ScAl (Pm-3m), S(i), p(S2) = 1 bar, compound formation neglected
functional: r2SCAN
remark: not checked against measurements; beyond the dilute limit, so only a formal value
log10 of the solubility in S atoms per host atom (100 °C): 8.9
log10 of the solubility in S atoms per host atom (400 °C): 2.7
log10 of the solubility in S atoms per host atom (800 °C): -0.1